{"compound": "AmOCl", "space_group": "P4/nmm, no. 129", "system": "bromine-on-chlorine substitution (BrCl), site fraction 1/8", "method": "r²SCAN", "remark": "doubtful: the cell isn't fully relaxed", "density of states N(E) averaged over approximately EF ± 0.4 eV [states/eV per atom]": 0.760, "degree of spin polarisation around EF [%]": 100, "net spin magnetization integrated over the cell [μ_B]": 48, "maximum local spin moment [μ_B]": 5.448}
{"compound": "Sc3Cu4Si2", "space_group": "P-62m, no. 189", "system": "neutral copper antisite on the silicon site (CuSi), 27 atoms/cell", "method": "GGA-PBEsol", "density of states N(E) averaged over approximately EF ± 0.4 eV [states/eV per atom]": 0.605}
{"compound": "TaZrS4", "space_group": "P2/m, no. 10", "system": "neutral sulfur monovacancy (VS) (next to 1 Ta and 2 Zr), 24 atoms/cell", "method": "HSE06+D3(BJ)", "density of states N(E) averaged over approximately EF ± 0.4 eV [states/eV per atom]": 0.280}
{"compound": "YIn3N4", "space_group": "Pm-3m, no. 221", "method": "GGA-PBEsol", "remark": "doubtful: the average over energy may be far from the value at the Fermi level itself, and can even change the other way", "density of states N(E) averaged over approximately EF ± 0.4 eV [states/eV per atom]": 0.221}
{"compound": "ZrNbB2", "space_group": "Amm2, no. 38", "method": "HISS", "density of states N(E) averaged over approximately EF ± 0.4 eV [states/eV per atom]": 0.267}
{"compound": "Ga2Al", "space_group": "P4/mmm, no. 123", "system": "indium-on-gallium substitution (InGa), site fraction 1/36", "method": "r²SCAN", "density of states N(E) averaged over approximately EF ± 0.4 eV [states/eV per atom]": 0.359}
{"compound": "GdB4", "space_group": "P4/mbm, no. 127", "system": "calcium-on-gadolinium substitution (CaGd), site fraction 1/8", "method": "GGA-PBEsol", "density of states N(E) averaged over approximately EF ± 0.4 eV [states/eV per atom]": 0.169, "degree of spin polarisation around EF [%]": -24.37, "net spin magnetization integrated over the cell [μ_B]": 48.57, "maximum local spin moment [μ_B]": 6.905}
{"compound": "Ti13Si3", "space_group": "Pmm2, no. 25", "system": "neutral titanium monovacancy (VTi) (site 7 of 9), 32 atoms/cell", "method": "GGA-PBEsol", "density of states N(E) averaged over approximately EF ± 0.4 eV [states/eV per atom]": 1.140}
{"compound": "Pt2Si", "space_group": "I4/mmm", "system": "Mn substituting for Pt, 1 in 16", "method": "GGA-PBEsol", "density of states N(E) averaged over approximately EF ± 0.4 eV [states/eV per atom]": 0.313}
{"compound": "ZrNiCu4", "space_group": "F-43m", "system": "neutral Ni-on-Cu antisite, 24-atom cell", "method": "v2-sregTM", "density of states N(E) averaged over approximately EF ± 0.4 eV [states/eV per atom]": 0.519}
{"compound": "V4Ni2Pd", "space_group": "Cmmm, no. 65", "method": "HISS+SOC", "density of states N(E) averaged over approximately EF ± 0.4 eV [states/eV per atom]": 0.565, "E_mix (ref. V4Ni3 and V4Pd3, both P6/mmm) [meV per atom]": 13.47}
{"compound": "cubic Ti2C", "system": "barium-on-titanium substitution (BaTi), 12.5% Ba doping", "method": "r2SCAN+rVV10", "density of states N(E) averaged over approximately EF ± 0.4 eV [states/eV per atom]": 0.622}
{"compound": "TiPdIn", "space_group": "P6_3/mmc, no. 194", "method": "HISS", "density of states N(E) averaged over approximately EF ± 0.4 eV [states/eV per atom]": 0.509}
{"compound": "beta1-Ni3Si", "system": "titanium-on-silicon substitution (TiSi), site fraction 1/8", "method": "HSE", "density of states N(E) averaged over approximately EF ± 0.4 eV [states/eV per atom]": 0.399}
{"compound": "CaPt3P", "space_group": "C2/m, no. 12", "system": "neutral platinum monovacancy (VPt) (12-fold site), 30 atoms/cell", "method": "HSE", "density of states N(E) averaged over approximately EF ± 0.4 eV [states/eV per atom]": 0.289}
{"compound": "W2RuCuAl4", "space_group": "Pmm2", "system": "Zn substituting for Al (next to 6 Al, 2 Cu and 4 W), 1 in 16", "method": "HSE", "remark": "doubtful: the cells may differ in a second way, such as a distortion that only some of them made, so their differences needn't come from the stated change", "density of states N(E) averaged over approximately EF ± 0.4 eV [states/eV per atom]": 0.342}
{"compound": "Mo3VSe7Te", "space_group": "Cm, no. 8", "system": "arsenic-on-selenium substitution (As_Se) (site 3 of 5), site fraction 1/28", "method": "HSE12", "density of states N(E) averaged over approximately EF ± 0.4 eV [states/eV per atom]": 0.265}
{"compound": "Ta5BGe3", "space_group": "P6_3/mcm, no. 193", "system": "neutral tantalum monovacancy (VTa) (8-fold site), 36 atoms/cell", "method": "HSE", "density of states N(E) averaged over approximately EF ± 0.4 eV [states/eV per atom]": 0.328}
{"compound": "CdI2-type ZrTe2", "system": "titanium-on-zirconium substitution (TiZr), 25% Ti doping", "method": "HSE06+D3(BJ)", "density of states N(E) averaged over approximately EF ± 0.4 eV [states/eV per atom]": 0.202}
{"compound": "Ta2W5MoN8", "space_group": "P1, no. 1", "method": "r2SCAN+SOC", "density of states N(E) averaged over approximately EF ± 0.4 eV [states/eV per atom]": 0.437}
{"compound": "Rb2NbBr2I4", "space_group": "C2/m", "method": "r2SCAN+SOC", "density of states N(E) averaged over approximately EF ± 0.4 eV [states/eV per atom]": 0.705}
{"compound": "Tl2VF6", "space_group": "Fm-3m, no. 225", "system": "neutral vanadium monovacancy (v_V), 36 atoms/cell", "method": "optB88-vdW", "density of states N(E) averaged over approximately EF ± 0.4 eV [states/eV per atom]": 0.415, "net spin magnetization integrated over the cell [μ_B]": 0.002, "maximum local spin moment [μ_B]": 0.000}
{"compound": "Ga4NAs3", "space_group": "Amm2, no. 38", "method": "optPBE-vdW", "density of states N(E) averaged over approximately EF ± 0.4 eV [states/eV per atom]": 0.140}
{"compound": "NbIr3", "space_group": "Pm-3m", "system": "Cr substituting for Ir, 1 in 24", "method": "r2SCAN+rVV10", "density of states N(E) averaged over approximately EF ± 0.4 eV [states/eV per atom]": 0.392, "degree of spin polarisation around EF [%]": -2.13, "net spin magnetization integrated over the cell [μ_B]": 2.649, "maximum local spin moment [μ_B]": 2.735}